First-principles data

According to r²SCAN, an O atom (neighbours Zn at 1.97 Å (which has 5 O), In at 2.17 Å (4 O), In at 2.17 Å (5 O), In at 2.21 Å (5 O); 3.07 Å from the defect) at an O vacancy (charge +1; the missing O was bonded to 2 In, 1 Ga and 1 Zn; nearest metals In at 2.1 Å, In at 2.2 Å, Ga at 2.4 Å, Zn at 2.5 Å and In at 3.2 Å) in InGaZnO4 in the amorphous phase (remark: not checked against measurements; a learned potential made the glass; this form is never the stable one in HSE06) has a contact hyperfine parameter for O-17 of -78.0 MHz, a principal value of A(¹⁷O) with the smallest magnitude of -64.0 MHz, an intermediate-magnitude ¹⁷O A-tensor principal component of -64.0 MHz and a ¹⁷O hyperfine principal value (largest in magnitude) of -105 MHz.

At the r²SCAN level, an O atom (neighbours Zn at 1.95 Å (which has 5 O), Zn at 1.98 Å (4 O), In at 2.13 Å (4 O), Zn at 2.13 Å (4 O); 3.34 Å from the defect) at an O vacancy (charge +1; the missing O was bonded to 2 In and 2 Zn; nearest metals Zn at 1.9 Å, In at 2.0 Å, In at 2.5 Å, Zn at 3.0 Å and Ga at 3.4 Å) in amorphous phase of In-Ga-Zn-O with 1:1:2 cation stoichiometry (remark: not checked against measurements; a learned potential made the glass; this form is never the stable one in HSE06) shows a contact hyperfine parameter for O-17 of -47.3 MHz, a principal value of A(¹⁷O) with the smallest magnitude of -34.5 MHz, an intermediate-magnitude ¹⁷O A-tensor principal component of -34.6 MHz and a ¹⁷O hyperfine principal value (largest in magnitude) of -72.6 MHz.